crystal	system	method	remark	result
the reaction RhCp(CO)2* → RhCp(CO)* + CO* on Rh(111) precovered with 5.1 H per nm²	1.57 nm² cell	harmonic transition-state theory on optB88-vdW//rev-vdW-DF2	the same calculation in rev-vdW-DF2 missed its lab check on clean surfaces' barriers; may be too fast, as any rise to the separated fragments isn't counted	log10 k_fwd (s⁻¹) at 200 °C 11.9; log10 k_fwd (s⁻¹) at 300 °C 12.0; log10 k_fwd (s⁻¹) at 400 °C 12.1; log10 of the reactive sticking probability at 300 °C, assuming no blocking by the layer 0.0
the reaction Al(CH3)Br* → Al(CH3)* + Br* on Al/Sc-terminated Al3Sc(111)	-	harmonic transition-state theory on rev-vdW-DF2	this method missed its lab check on barriers	log10 k_fwd (s⁻¹) at 200 °C 10.8; log10 k_fwd (s⁻¹) at 300 °C 11.1; log10 k_fwd (s⁻¹) at 400 °C 11.3; log10 of the backward rate constant in site⁻¹ s⁻¹ at 300 °C and unit coverages 10.4